CuO2Sc in Pna2_1, No. 33, on the lattice of CuGaO2 / DFT (PBEsol) / mean nearest-neighbour distance: 1.943 Å / avg. NN distance at the Sc site (4 neighbors): 1.981 Å
Co3Ga4Ti in P4/mmm, No. 123, on the lattice of MnCo3Ga4 / r2SCAN meta-GGA (remark: doubtful: a control may not isolate what it is meant to, or may not be quite as described) / mean nearest-neighbour distance: 2.481 Å / avg. NN distance at the Ti site (14 neighbors): 2.814 Å
InAl2As2Sb in Pm, on the lattice of GaAl2As2Sb / HSE06 hybrid DFT / mean nearest-neighbour distance: 2.485 Å / avg. NN distance at the In site (4 neighbors): 2.650 Å
Cl6Cs2LiSc in P-3m1, No. 164, on the lattice of Cs2LiAlCl6 / r2SCAN meta-GGA / mean nearest-neighbour distance: 2.711 Å / avg. NN distance at the Sc site (6 neighbors): 2.480 Å
N2NiPb2 in I4/mmm, No. 139, on the lattice of Ca2NiN2 / r2SCAN meta-GGA / mean nearest-neighbour distance: 2.087 Å / avg. NN distance at the Pb site (5 neighbors): 2.513 Å
As2CdLi2Mg in P-4m2, No. 115, on the lattice of Li2MgCdP2 / r2SCAN meta-GGA / mean nearest-neighbour distance: 2.602 Å / avg. NN distance at the As site (8 neighbors): 2.613 Å
Mn5SSe3Te in R3m, No. 160, on the lattice of Zn5SSe3Te / r2SCAN meta-GGA / mean nearest-neighbour distance: 2.441 Å / avg. NN distance at the Mn site (4 neighbors): 2.476 Å
Ge2NbO8Y in I-4, No. 82, on the lattice of ScGe2NbO8 / r2SCAN meta-GGA / mean nearest-neighbour distance: 1.812 Å / avg. NN distance at the Y site (8 neighbors): 2.258 Å
Al2Ga3P2Sb3 in R3m, No. 160, on the lattice of Ga3Al2P2As3 / r2SCAN meta-GGA / mean nearest-neighbour distance: 2.369 Å / avg. NN distance at the Sb site (4 neighbors): 2.487 Å
CuNiRuTa in Pmmm, No. 47, on the lattice of TaRuPtCu / r2SCAN meta-GGA / mean nearest-neighbour distance: 2.634 Å / avg. NN distance at the Ni site (12 neighbors): 2.737 Å
GaMgYZn2 in I-4m2, No. 119, on the lattice of MgYZn2Pb / r2SCAN meta-GGA / mean nearest-neighbour distance: 2.736 Å / avg. NN distance at the Ga site (8 neighbors): 2.883 Å
AuSr2 in Fm-3m, No. 225, on the lattice of Ba2Au / r2SCAN meta-GGA / mean nearest-neighbour distance: 3.434 Å / avg. NN distance at the Sr site (4 neighbors): 3.434 Å
Hg3S3SeZn in P3m1, No. 156, on the lattice of Cd3ZnS3Se / r2SCAN meta-GGA / mean nearest-neighbour distance: 2.475 Å / avg. NN distance at the Hg site (4 neighbors): 2.566 Å
Al2BP3 in I-4m2, +6.75% shear strain between [001] and [110] / r2SCAN meta-GGA / mean nearest-neighbour distance: 2.183 Å / minimum first-shell coordination distance d_min of Al: 2.297 Å / maximum distance from Al to its first-shell neighbors: 2.353 Å
Ag2O4SiZn in Pc, No. 7, +1% uniaxial strain along [001], other dimensions held / HSE06 hybrid DFT / mean nearest-neighbour distance: 1.860 Å / minimum first-shell coordination distance d_min of O: 1.635 Å / maximum distance from O to its first-shell neighbors: 1.644 Å
Al2BGaP4 in P3m1, No. 156, +1.5% biaxial strain in the (0001) plane, other dimensions held / DFT (PBEsol) / mean nearest-neighbour distance: 2.231 Å / minimum first-shell coordination distance d_min of P: 1.987 Å / maximum distance from P to its first-shell neighbors: 2.393 Å
S3Sc2SeZn in Cm, No. 8, on the lattice of ZnGa2SeS3 / r2SCAN meta-GGA / mean nearest-neighbour distance: 2.334 Å / avg. NN distance at the Sc site (4 neighbors): 2.417 Å
Hg3S2Te2Zn in R3m, No. 160, on the lattice of CdHg3S2Te2 / r2SCAN meta-GGA / mean nearest-neighbour distance: 2.637 Å / avg. NN distance at the Zn site (4 neighbors): 2.696 Å
AsO5V in P4/nmm, No. 129, on the lattice of VPO5 / HSE06+D3 / mean nearest-neighbour distance: 1.641 Å / avg. NN distance at the As site (4 neighbors): 1.671 Å
Pb3Zn2SeTe4 in R3m, on the lattice of Hg3Zn2SeTe4 / r2SCAN meta-GGA / mean nearest-neighbour distance: 2.742 Å / avg. NN distance at the Pb site (4 neighbors): 2.963 Å
AlRuTa in I4mm, No. 107, on the lattice of MoRuAl / r2SCAN meta-GGA / mean nearest-neighbour distance: 2.570 Å / avg. NN distance at the Ta site (14 neighbors): 2.840 Å
CTi in P-6m2, No. 187, on the lattice of TiN / r2SCAN meta-GGA / mean nearest-neighbour distance: 2.147 Å / avg. NN distance at the C site (6 neighbors): 2.147 Å
Hg2Mg3S6Zn in P3m1, No. 156, on the lattice of Cd3Hg2ZnS6 / HSE06 hybrid DFT / mean nearest-neighbour distance: 2.503 Å / avg. NN distance at the Mg site (4 neighbors): 2.508 Å
MgCdHg2S4 in I-42m, on the lattice of MgCdHg2Se4 / r2SCAN meta-GGA / mean nearest-neighbour distance: 2.610 Å / avg. NN distance at the S site (4 neighbors): 2.646 Å